Relaxed structures from a DFT study of these cases:
- an O vacancy with added H and F near the interface of HfO2/SiO2 on Si(001)
- an O vacancy near the interface of HfO2/SiO2 on Si(001)

They can include metastable forms and reference structures, such as a clean host or a free molecule. Learned potentials proposed many of the starting structures, and made any amorphous part.

A periodic cell (FH5Hf33O129Si122), relaxed in HSE06:
290
Lattice="10.8885 0 0 0 10.8885 0 1.0762 -0.3654 37.9438" pbc="T T T"
O 2.856 2.721 0.16
O 8.319 8.111 0.214
Si 4.033 3.844 0.291
Si 9.463 9.262 0.264
Si 1.596 1.724 0.423
Si 2.005 7.051 0.37
Si 4.102 9.389 0.424
Si 7.2 6.972 0.498
Si 7.508 1.795 0.576
Si 9.174 3.57 0.619
Si 0.242 8.142 1.54
Si 2.825 0.049 1.62
Si 8.483 0.013 1.71
Si 5.671 2.775 1.657
Si 3.025 5.459 1.712
Si 5.63 8.192 1.742
Si 8.303 5.383 1.799
Si 0.1 2.757 1.853
Si 4.268 1.375 2.976
Si 9.783 6.792 2.99
Si 1.524 9.526 2.996
Si 7.032 9.57 3.04
Si 1.558 4.157 3.062
Si 4.338 6.798 3.122
Si 9.78 1.288 3.189
Si 6.921 4.101 3.157
Si 5.626 0.023 4.375
Si 2.923 2.738 4.366
Si 8.344 2.701 4.43
Si 0.21 5.486 4.43
Si 2.908 8.184 4.377
Si 8.402 8.164 4.357
Si 5.637 5.463 4.529
Si 0.251 10.831 4.488
Si 1.601 1.37 5.773
Si 6.975 1.359 5.771
Si 4.242 4.077 5.794
Si 9.728 4.088 5.761
Si 1.561 6.842 5.771
Si 7.055 6.835 5.787
Si 4.281 9.539 5.75
Si 9.726 9.495 5.788
Si 2.945 0.016 7.141
Si 8.353 -0.005 7.104
Si 0.208 2.723 7.114
Si 5.628 2.723 7.125
Si 8.386 5.448 7.144
Si 2.899 5.467 7.122
Si 5.661 8.188 7.117
Si 11.086 8.155 7.15
Si 4.305 1.373 8.511
Si 9.711 1.361 8.46
Si 1.55 4.108 8.477
Si 6.992 4.08 8.475
Si 4.292 6.807 8.465
Si 9.733 6.804 8.52
Si 1.561 9.531 8.477
Si 7.017 9.543 8.492
Si 11.047 -0.023 9.81
Si 8.343 2.713 9.83
Si 2.941 2.776 9.821
Si 5.637 5.439 9.833
Si 2.953 8.184 9.82
Si 5.681 0.018 9.857
Si 11.084 5.437 9.865
Si 8.36 8.176 9.862
Si 1.547 1.375 11.061
Si 4.307 4.1 11.247
Si 9.669 4.088 11.188
Si 1.589 6.823 11.165
Si 6.971 6.809 11.192
Si 4.333 9.532 11.187
Si 9.701 9.536 11.25
Si 7.026 1.358 11.255
Si 2.941 0.075 12.398
Si 11.042 2.651 12.418
Si 11.121 8.158 12.531
Si 5.665 2.716 12.622
Si 2.944 5.513 12.563
Si 8.312 5.468 12.561
Si 5.657 8.16 12.604
Si 8.312 -0.039 12.673
Si 1.512 4.052 13.678
Si 1.64 9.597 13.748
Si 4.27 1.309 13.903
Si 9.778 1.315 13.915
Si 9.726 6.824 13.88
Si 6.998 4.1 14
Si 4.215 6.914 14.018
Si 6.968 9.456 14.106
Si 2.623 2.537 15.028
Si 10.914 5.192 15.037
H 9.708 9.542 15.111
Si 0.55 0.188 15.179
Si 8.72 2.962 15.166
Si 3.271 8.777 15.207
Si 5.089 10.394 15.207
Si 5.764 5.696 15.269
Si 8.763 8.41 15.331
O 1.561 1.418 15.538
O 9.819 4.096 15.632
F 6.953 6.714 15.685
H 0.811 5.809 16.128
O 3.043 3.334 16.382
O 8.178 2.193 16.502
H 5.375 -0.07 16.607
O 5.104 5.392 16.718
O 2.518 8.665 16.69
O 11.301 10.354 16.651
O 8.885 8.065 16.953
Si 1.335 9.38 17.566
Si 2.582 3.367 17.931
O 6.477 3.545 17.876
Si 7.868 2.725 17.996
O 10.063 5.929 17.992
O 1.07 3.978 18.07
Si 5.308 4.628 18.122
Si 9.802 7.517 18.18
O 11.238 8.262 18.195
O 2.662 1.877 18.528
O 9.224 3.495 18.474
O 3.824 4.178 18.62
Si 10.508 4.505 18.637
O 2.029 10.221 18.762
O 7.468 1.52 18.968
O 5.934 5.554 19.291
Si 2.092 0.759 19.53
O 9.035 7.76 19.618
O 0.585 1.257 19.893
O 6.674 10.094 19.976
O 10.718 4.733 20.211
Si 7.542 0.562 20.253
O 9.136 0.273 20.439
Si 6.379 5.196 20.809
O 2.966 0.639 20.875
Si 10.402 1.04 21.054
O 7.821 4.546 21.091
Si 9.207 7.997 21.215
Hf 6.003 8.815 21.297
O 5.276 4.175 21.449
O 6.373 6.673 21.497
O 7.085 1.221 21.644
O 10.363 8.958 21.614
O 3.256 5.785 21.676
Hf 9.716 4.476 21.824
O 10.043 2.425 21.893
O 4.158 8.254 21.886
O 7.858 8.566 22.03
O 9.321 6.585 22.062
O 2.848 3.178 22.192
Si 3.887 4.395 22.209
O 1.563 7.727 22.154
O 11.046 0.292 22.34
Si 3.023 7.214 22.376
O 5.425 10.277 22.581
Hf 3.143 1.064 22.792
Hf 0.703 9.255 23.131
O 11.277 4.822 23.152
Hf 7.581 6.651 23.32
O 2.599 9.983 23.284
Hf 6.584 0.868 23.532
O 4.899 1.962 23.582
O 1.583 1.84 23.728
O 6.472 5.031 23.831
O 3.841 4.63 23.861
O 8.856 4.884 23.945
Hf 10.439 1.563 23.951
O 8.409 2.008 24.006
O 3.353 7.237 24.049
O 5.885 7.629 24.044
Hf 4.449 9.215 24.127
Hf 1.844 3.851 24.183
Hf 10.425 6.052 24.73
O 11.463 7.848 24.663
O 10.64 10.633 24.738
O 8.727 7.456 24.782
O 6.221 10.176 24.9
Hf 7.502 3.63 25.02
Hf 5.047 5.943 24.997
O 3.715 0.356 25.069
O 11.005 3.084 25.264
O 6.58 1.697 25.535
O 1.376 5.506 25.458
Hf 4.542 2.211 25.716
O 2.716 3.025 25.896
O 5.588 4.03 25.937
Hf 2.158 7.337 26.012
O 3.711 8.796 26.027
O 6.699 6.289 26.336
O 3.756 6.047 26.512
O 8.612 9.783 26.523
O 9.787 6.014 26.607
Hf 6.83 -0.227 26.76
Hf 8.303 7.597 26.783
Hf 10.53 10.446 26.791
O 1.46 0.791 26.861
O 7.987 3.772 26.916
O 1.284 9.139 26.875
Hf 3.023 10.489 26.913
O 9.931 1.473 27.049
Hf 0.938 2.728 27.164
O 4.695 0.914 27.352
O 6.508 8.842 27.567
Hf 6.512 4.935 27.903
O 9.978 7.949 28.021
O 1.944 6.918 28.069
O 7.263 1.156 28.189
O 10.388 3.93 28.206
O 2.242 3.801 28.323
Hf 8.874 2.515 28.385
O 4.91 3.694 28.471
Hf 3.379 5.485 28.495
O 8.028 6.19 28.549
Hf 9.959 5.874 28.748
O 5.218 6.413 28.85
O 2.776 9.733 28.875
O 10.624 10.343 28.871
Hf 0.835 8.526 28.977
Hf 5.596 1.895 29.209
O 0.923 1.883 29.363
O 7.299 3.481 29.415
Hf 5.769 8.352 29.395
O 5.405 10.503 29.655
O 3.73 1.524 29.903
O 11.067 6.951 30.112
Hf 2.357 2.987 30.206
O 9.269 1.884 30.272
O 2.896 5.12 30.378
O 7.378 8.23 30.381
Hf 3.608 10.383 30.528
Hf 10.894 0.499 30.585
O 9.545 4.658 30.765
O 4.416 8.5 30.901
O 0.909 9.372 30.884
O 5.857 2.503 31.25
Hf 7.93 3.254 31.404
O 1.944 0.86 31.608
O 1.068 3.7 31.669
Si 7.718 8.42 31.946
Si 10.588 4.507 31.978
O 3.516 3.402 32.063
O 7.076 4.932 32.096
Hf 11.166 7.876 32.142
O 9.178 7.858 32.196
O 9.884 0.106 32.279
O 2.406 7.226 32.261
O 7.471 9.963 32.329
Si 4.83 2.607 32.517
Hf 2.523 5.201 32.461
O 7.824 1.719 32.637
O 11.248 5.825 32.617
O 3.212 9.852 32.703
O 6.516 7.6 32.764
Si 8.418 0.259 32.931
O 4.247 1.129 32.882
Si 2.74 0.484 32.997
O 4.738 5.967 32.953
Hf 4.063 7.968 32.965
O 9.786 3.602 33.093
Si 6.386 5.952 33.103
O 5.428 3.311 33.858
O 11.185 8.718 33.937
O 1.919 0.788 34.316
O 2.445 5.222 34.421
O 7.191 5.85 34.517
O 8.271 0.077 34.553
Si 9.992 3.442 34.751
O 3.423 7.635 34.82
O 11.514 2.886 35.101
O 3.488 2.525 35.344
O 8.8 2.509 35.269
O 9.631 4.911 35.306
O 9.264 7.461 35.255
Si 5.111 2.788 35.384
Si 2.451 6.471 35.441
Si 10.756 8.139 35.369
O 6.206 1.571 35.521
Si 1.957 1.95 35.457
Si 8.485 6.062 35.487
Si 7.818 1.248 35.566
O 11.834 6.995 35.733
O 5.433 3.786 36.632
O 10.8 9.216 36.614
O 1.869 1.252 36.915
O 2.874 5.903 36.904
O 7.858 6.002 36.982
O 8.151 0.793 37.069
H 10.726 3.624 37.231
H 5.825 9.597 37.159
O 4.093 7.895 37.897
